DFT results

cubic Pt<sub>3</sub>Ge (Pm-3m), on the lattice of Pt3Sn | r²SCAN | density of states within about 0.2 eV of the Fermi energy 0.386 states/eV per atom | Fermi velocity averaged over the Fermi surface 3.100 10⁵ m/s | G<sub>VRH</sub> 33.55 GPa | VRH-averaged elastic modulus E 93.86 GPa | elastic stiffness c11 198.0 GPa | elastic stiffness c12 132.5 GPa
MnP-type FeP (Pnma), +3% biaxial strain in the (010) plane | WC (remark: doubtful) | density of states within about 0.2 eV of the Fermi energy 0.195 states/eV per atom